First-principles data

Crystal; System; Method; Remark; Result
short-circuited TiN(111)/Hf0.5Zr0.5O2(001)/TiN(111) capacitor with a polar Pca2_1 film and Ti-terminated electrodes; 8 cation planes thick, ordered alloy, rock-salt TiN strained to fit the film, abrupt single-domain model, polarization counted from cubic fluorite, polarized from bottom to top, with one O vacancy between cation planes 6 and 7 from the bottom, on a site that is threefold in the bulk, one per 79 Å², neutral cell; PBEsol on r2SCAN+rVV10 geometries; "not checked against measurements; the film became distorted at an interface"; uncorrected E_vac relative to O2 at 0 K 6.02 eV
shorted Hf0.5Zr0.5O2-based FeCAP (Pca21 phase, (111) orientation) with Rh(111) electrodes; 6 cation planes thick, ordered alloy, fcc Rh strained to fit the film, abrupt single-domain model, polarization counted from cubic fluorite, polarized from bottom to top, with one O vacancy just under cation plane 6 from the bottom (by its place in the cubic fluorite), on a site that is threefold in the bulk, one per 45 Å², neutral cell; r2SCAN+rVV10; not checked against measurements; "uncorrected E_vac relative to O2 at 0 K 4.90 eV; defect-induced Bader electron gain of the bottom electrode's own atoms 0.09; Bader electron transfer from the defect to the top electrode atoms 0.61"
a shorted capacitor of polar (Pca21) Hf0.5Zr0.5O2 (111) between Ru(0001) electrodes; 6 cation planes thick, ordered alloy, hcp Ru strained to fit the film, abrupt single-domain model, polarization counted from cubic fluorite, polarized from bottom to top, with one O vacancy just above cation plane 1 from the bottom (by its place in the cubic fluorite), on a site that is threefold in the bulk, one per 45 Å², neutral cell; PBEsol with a finer k-mesh on r2SCAN+rVV10 geometries; not checked against measurements; uncorrected E_vac relative to O2 at 0 K 5.02 eV
orthorhombic (Pca2_1) Hf0.5Zr0.5O2(001) ferroelectric capacitor with Mo(110) electrodes at zero bias; 8 cation planes thick, ordered alloy, bcc Mo strained to fit the film, abrupt single-domain model, polarization counted from cubic fluorite, polarized from bottom to top, with one O vacancy between cation planes 1 and 2 from the bottom, on a site that is threefold in the bulk, one per 79 Å², neutral cell; LDA on r2SCAN+rVV10 geometries; not checked against measurements; uncorrected E_vac relative to O2 at 0 K 5.96 eV